vacuum-separated ZrO<sub>2</sub> (110) slab containing 8 cation planes and constructed from the tetragonal structure (space group P42/nmc), top and bottom surfaces each with 2 H<sub>2</sub>O added per 26 Å², Miller indices of the 3.6 × 3.6 × 5.2 Å cell; r²SCAN+rVV10 (remark: not checked against measurements); mean cation Bader charge in cation layer 1 (counted from the surface, mean of both faces) 2.71 e; mean cation Bader charge in cation layer 2 (counted from the surface, mean of both faces) 2.68 e; mean cation Bader charge in cation layer 3 (counted from the surface, mean of both faces) 2.69 e; mean cation Bader charge in cation layer 4 (counted from the surface, mean of both faces) 2.68 e
unsupported (110) thin film of polar orthorhombic HfO<sub>2</sub> (space group Pmn21) with a thickness of 5 metal-atom layers, indices based on a 3.4 × 5.1 × 3.8 Å unit cell, -3% in-plane biaxial strain, no adsorbates; r²SCAN+rVV10 (remark: not checked against measurements); mean cation Bader charge in cation layer 1 (counted from the surface, mean of both faces) 2.64 e; mean cation Bader charge in cation layer 2 (counted from the surface, mean of both faces) 2.66 e; mean cation Bader charge in cation layer 3 (counted from the surface, mean of both faces) 2.66 e
polar o-phase (Pca21) Hf<sub>0.5</sub>Zr<sub>0.5</sub>O<sub>2</sub> (111) film with 5 layers of metal ions and vacuum on both sides, polar along c, Hf and Zr ordered in alternate layers, after adsorption of 1 NH<sub>3</sub> on each face of the 45 Å² cell; r²SCAN+rVV10 (remark: not checked against measurements); mean cation Bader charge in cation layer 1 (counted from the polarization's positive face) 2.63 e; mean cation Bader charge in cation layer 2 (counted from the polarization's positive face) 2.67 e; mean cation Bader charge in cation layer 3 (counted from the polarization's positive face) 2.67 e; mean cation Bader charge in cation layer 4 (counted from the polarization's positive face) 2.68 e; mean cation Bader charge in cation layer 5 (counted from the polarization's positive face) 2.64 e